Computed values

formula	system	functional	remark	result
phosphosilicate glass with one P to eight Si (modelled as Si32P4O74)	reaction P=O + H2O → P(OH)-OH of one molecule with one P=O bond, at one 1.46 Å bond picked as typical, with the attacked P bonded to 4 O, and the double bond's O to 1 P, in the product	r2SCAN+rVV10	the glass is a bond-switching model	distance from the attacked P to the double bond's O 1.70 Å; distance from the attacked P to the molecule's O 1.60 Å; distance from the molecule's O to the transferred H 3.13 Å; distance from the double bond's O to the transferred H 0.97 Å
borophosphosilicate glass with three B and two P to 14 Si (modelled as Si28B6P4O75)	reaction P=O + HF → P(F)-OH of one molecule with one P=O bond, at one 1.45 Å bond picked for a low transition state, with the attacked P bonded to 4 O, and the double bond's O to 1 P, at the transition state	r2SCAN+rVV10	the glass is a bond-switching model; other bonds change too; the highest of 2 saddles; a higher saddle may lie on the way	distance from the attacked P to the double bond's O 1.57 Å; distance from the attacked P to the molecule's F 1.95 Å; distance from the molecule's F to the transferred H 1.98 Å; distance from the double bond's O to the transferred H 0.97 Å